675 °C-annealed MoS2 with a WS2 content of 30% and niobium doping of 10^20.7 cm⁻³ (growth conditions: 1100 °C, anion share 0.75, 10^−4 bar hydrogen) / HSE06 defect energies with mass action (remark: hydrogen from H2 or its compound with the anion, whichever gives it the lower chemical potential; in holes, at the solubility limit) / log10 of the doping limit per cm³: 20.62
AlSb, doped with 10^20.1 cm⁻³ Hg, grown at 900 °C with anion share 0.95 / VASP (PBEsol) (remark: in holes, at the solubility limit) / log10 of the doping limit per cm³: 20.03
beryllium-doped BAs with a dopant concentration of 10^18.5 cm⁻³, annealed at 575 °C after growth at 900 °C, an anion share of 0 and a hydrogen partial pressure of 10^−3 bar / HSE (25% exact exchange, 33% in cubic BN) defect energies in mass action (remark: in holes, at the solubility limit) / log10 of the doping limit per cm³: 19.08
SnS with 10^18.75 sodium dopant atoms per cubic centimetre, synthesized at 480 °C with the anion share set to 1 / our DFT code (r2SCAN) (remark: in holes, at the solubility limit) / log10 of the doping limit per cm³: 20.45
4H-SiC, doped with 10^17.5 cm⁻³ Al, grown at 1950 °C with anion share 0.5 and 10^−1 bar of hydrogen / our DFT code (r2SCAN) (remark: hydrogen from H2 or its compound with the anion, whichever gives it the lower chemical potential; in holes, at the solubility limit) / log10 of the doping limit per cm³: 20.34
beryllium-doped BP with a dopant concentration of 10^19 cm⁻³, annealed at 600 °C after growth at 1100 °C, an anion share of 0.5 and a hydrogen partial pressure of 10^−1 bar / VASP (PBEsol) (remark: in holes, at the solubility limit) / log10 of the doping limit per cm³: 19.55
BAs, doped with 10^17.9 cm⁻³ Be, grown at 700 °C with anion share 0.9 / VASP (PBEsol) (remark: in holes, at the solubility limit) / log10 of the doping limit per cm³: 19.44
GaP with an InP content of 10% and beryllium doping of 10^18.35 cm⁻³, for a growth temperature of 1000 °C and an anion share of 0.45 / VASP (PBEsol with hybrid band edges) (remark: in holes, at the solubility limit) / log10 of the doping limit per cm³: 19.33
MoS2 with 10^20.6 niobium dopant atoms per cubic centimetre, synthesized at 900 °C with the anion share set to 0.8 / our DFT code (r2SCAN) (remark: in holes, at the solubility limit) / log10 of the doping limit per cm³: 20.75
GaSb with 10^18.16 zinc dopant atoms per cubic centimetre, synthesized at 400 °C with the anion share set to 0.62 / HSE (33% exact exchange) defect energies in mass action (remark: in holes, at the solubility limit) / log10 of the doping limit per cm³: 20.28
SnSe, doped with 10^20.25 cm⁻³ Na, grown at 495 °C with anion share 0.7 / VASP (PBEsol with hybrid band edges) (remark: in holes, at the solubility limit) / log10 of the doping limit per cm³: 19.90
silicon–germanium with 5% germanium content, grown at 575 °C and doped with gallium to 10^19.55 atoms/cm³ / our DFT code (r2SCAN) (remark: in holes, at the solubility limit) / log10 of the doping limit per cm³: 19.42
ZnTe with 10^17.6 arsenic dopant atoms per cubic centimetre, synthesized at 500 °C with the anion share set to 0.1 / VASP (PBEsol with hybrid band edges) (remark: in holes, at the solubility limit) / log10 of the doping limit per cm³: 18.14
WSe2, doped with 10^19.85 cm⁻³ Ta, grown at 600 °C with anion share 0.15 / our DFT code (r2SCAN) (remark: in holes, at the solubility limit) / log10 of the doping limit per cm³: 20.58
Al-doped 3C-SiC (10^18.05 cm⁻³) grown at 1600 °C with an anion share of 1 / VASP (PBEsol with hybrid band edges) (remark: in holes, at the solubility limit) / log10 of the doping limit per cm³: 19.35
ZnTe with a CdTe content of 20% and lithium doping of 10^17 cm⁻³, for a growth temperature of 750 °C and an anion share of 1 / VASP (PBEsol with hybrid band edges) (remark: in holes, at the solubility limit) / log10 of the doping limit per cm³: 18.15